First-principles data

Ni3Pd [Pmmn], no spin / r2SCAN meta-GGA (remark: doubtful: it includes the strain energy of another functional's geometry) / E − E(FM start) 142.5 meV per Ni atom
gamma-Ni, spin-restricted / AM05 (remark: doubtful: it includes the strain energy of another functional's geometry) / E − E(FM start) 50.36 meV per Ni atom
ZnCdNi4O8 [F-43m], no spin / DFT (PBEsol) / E − E(FM start) 58.80 meV per Ni atom
PdNi<sub>2</sub> [Immm, No. 71], spin-restricted / WC (remark: doubtful: it includes the strain energy of another functional's geometry) / E − E(FM start) 63.22 meV per Ni atom
NiCO<sub>3</sub> [R-3c, No. 167], spin-restricted / r2SCAN meta-GGA (remark: doubtful: it includes the strain energy of another functional's geometry) / E − E(FM start) 1571 meV per Ni atom
NaNiO<sub>2</sub> [Cmcm, No. 63], spin-restricted / PBE+U (remark: doubtful: it includes the strain energy of another functional's geometry) / E − E(FM start) 1015 meV per Ni atom
PdNi<sub>5</sub> [R32, No. 155], spin-restricted / DFT (PBEsol) (remark: doubtful: it includes the strain energy of another functional's geometry) / E − E(FM start) 71.58 meV per Ni atom
NiAu [P4/mmm], spins alternating (001) planes / r2SCAN+rVV10 (remark: doubtful: it includes the strain energy of another functional's geometry) / E − E(FM start) 24.68 meV per Ni atom
ZnNi2O4 [Fd-3m], no spin / TPSS (remark: doubtful: it includes the strain energy of another functional's geometry) / E − E(FM start) 179.9 meV per Ni atom
Ni<sub>8</sub>CN [P4/mmm, No. 123], spin-restricted / DFT-LDA (remark: doubtful: it includes the strain energy of another functional's geometry) / E − E(FM start) 0.55 meV per Ni atom
LaLuNi<sub>2</sub>O<sub>6</sub> [Imm2, No. 44], spin-restricted / DFT-LDA (remark: doubtful: it includes the strain energy of another functional's geometry) / E − E(FM start) -0.28 meV per Ni atom
PdNiAg<sub>2</sub> [Pmmm, No. 47], spin-restricted / DFT (PBEsol) (remark: doubtful: it includes the strain energy of another functional's geometry) / E − E(FM start) -2.87 meV per Ni atom
NiWO<sub>4</sub> [Cmmm, No. 65], magnetic moments reversed on every other (010) plane / DFT-LDA (remark: doubtful: it includes the strain energy of another functional's geometry) / E − E(FM start) 9.48 meV per Ni atom
Pt<sub>3</sub>Ni<sub>4</sub> [Cm, No. 8], spin-restricted / DFT (PBE) / E − E(FM start) 46.46 meV per Ni atom
PtNi4 [C2/m], spins alternating (010) planes / DFT (PBE) (remark: doubtful: it includes the strain energy of another functional's geometry) / E − E(FM start) 58.37 meV per Ni atom
PdPtNi<sub>6</sub> [Pmm2, No. 25], spin-restricted / r2SCAN meta-GGA (remark: doubtful: it includes the strain energy of another functional's geometry) / E − E(FM start) 129.4 meV per Ni atom
Zn<sub>2</sub>Ni<sub>3</sub>O<sub>5</sub> [R-3m, No. 166], spin-restricted / LAK (remark: doubtful: it includes the strain energy of another functional's geometry) / E − E(FM start) 1326 meV per Ni atom
Ni<sub>2</sub>SiO<sub>4</sub> spinel, spin-restricted / LDA (VWN) (remark: doubtful: it includes the strain energy of another functional's geometry) / E − E(FM start) 514.0 meV per Ni atom
spinel MgNi<sub>2</sub>O<sub>4</sub>, spin-restricted / DFT-LDA (remark: doubtful: it includes the strain energy of another functional's geometry) / E − E(FM start) 70.14 meV per Ni atom
SrNiO<sub>2</sub> [Cmcm, No. 63], spin-restricted / DFT-LDA (remark: doubtful: it includes the strain energy of another functional's geometry) / E − E(FM start) 5.62 meV per Ni atom
Pt<sub>2</sub>Ni<sub>5</sub> [R-3m, No. 166], spin-restricted / DFT (PBEsol) / E − E(FM start) 51.33 meV per Ni atom
Ag<sub>3</sub>CdNiSe<sub>4</sub> [P-43m, No. 215], spin-restricted / DFT (PBE) (remark: doubtful) / E − E(FM start) 14.89 meV per Ni atom
PtNi<sub>3</sub> [R-3m, No. 166], spin-restricted / DFT-LDA (remark: doubtful: it includes the strain energy of another functional's geometry) / E − E(FM start) 44.41 meV per Ni atom
PtNi<sub>6</sub> [R-3m, No. 166], spin-restricted / optB88-vdW (remark: doubtful: it includes the strain energy of another functional's geometry) / E − E(FM start) 55.32 meV per Ni atom